According to DFT-HSE06, trigonal Cu₃Ni₂ [P-3m1] has a formation energy per atom of 0.4 eV atom⁻¹.

At the mBEEF level, tetragonal AgPtSr₂N [P4/mmm] shows a formation energy per atom of -0.6 eV atom⁻¹.

At the DFT-HSE06 level, tetragonal CuLa₂ [I4/mcm] shows a formation energy per atom of -0.1 eV atom⁻¹.

According to AM05, rhombohedral RhSrCl₆ [R-3m] (remark: doubtful: it includes the strain energy of another functional's geometry) has a formation energy per atom of -1.1 eV atom⁻¹.

At the rMS-RPBEl level, Ta2NbMoP4 [Pmm2] (remark: doubtful: it includes the strain energy of another functional's geometry) shows a formation energy per atom of -0.8 eV atom⁻¹.

According to DFT-PBEsol, tetragonal BaKOH [P4/nmm] has a formation energy per atom of -1.2 eV atom⁻¹.

According to DFT-r2SCAN, orthorhombic Y₂BaO₄ [Cmcm] has a formation energy per atom of -3.6 eV atom⁻¹.

According to DFT (LDA), Bi3SbO4F4 [Cm] has a formation energy per atom of -1.9 eV atom⁻¹.

At the PET-OMat-S (machine-learned potential) level, tetragonal Pt₂MoZr₃ [P4/mmm] shows a formation energy per atom of -0.7 eV atom⁻¹.

According to DFT-PBEsol, monoclinic Zn₃BeSeTe₃ [Cm] has a formation energy per atom of -0.4 eV atom⁻¹.

At the DFT-HSE06 level, orthorhombic Sn₂Nb₃Hf [Amm2] shows a formation energy per atom of -0.2 eV atom⁻¹.

According to DFT-r2SCAN, tetragonal Sn₂ZnHgP₄ [I-4] has a formation energy per atom of -0.1 eV atom⁻¹.